At the transition-state theory on optB88-vdW//r2SCAN+rVV10 level, the reaction [C4H10O2Si]H* + MoO2Cl2 → [C4H10O2Si]MoO2Cl* + HCl at a full inhibitor layer of butyltrihydroxysilane (bound by Si(nBu)(OH)3 + H* → SiC4H11O2* + H2O; 2.8 per nm²), less one molecule per cell, on a-SiO2 with an OH site density of 4.1 sites/nm² (cell footprint 1.45 nm², gas pressure set to 10 Pa) (remark: not checked against measurements; an unconfirmed saddle; one patch of a glass that a learned potential made; the separated products may be too high; the slab has a lower form; with estimated vibrations) shows a log10 of the site-normalised net rate (s⁻¹) at 250 °C, parallel reactions not considered of 2.5, a log10 of the site-normalised net rate (s⁻¹) at 400 °C, parallel reactions not considered of 1.7 and a log10 of the site-normalised net rate (s⁻¹) at 550 °C, parallel reactions not considered of 1.2.